Computed values

Calculations on a (110)-oriented slab of Mg$_2$Sc$_3$Ni$_2$ intermetallic (about 11 Å thick (on the ordered crystal's own axes), with Li for the outermost Mg) with HSEsol yield a calculated band gap of 0.00 eV.

With HSE12s, we obtain for the (11$\bar{2}$0) surface of Mg$_2$Pd$_4$AuBi intermetallic (R$\bar{3}$m) (11.3 Å film) a calculated band gap of 0.00 eV.